DFT results

Within r2SCAN+rVV10, the reaction Zn-O-H* + SiH(NMe2)3 → Zn-O-SiH(NMe2)2* + HNMe2 (next cycle's ligand exchange; following O-H* + ZnMe2 → O-ZnMe* + CH4 and then O-ZnMe* + H2O → O-Zn(OH)* + CH4; the grafted Zn is bonded to one O and one OH of the surface) on (101)-oriented alpha-cristobalite SiO2 with a silanol number of 4.9 OH/nm2 (all single silanols) (1.63 nm² supercell) (remark: the reference surface relaxed to a lower form; so low a frequency is only rough) is found to have a lower bound on the transition state's imaginary frequency of 44 cm-1.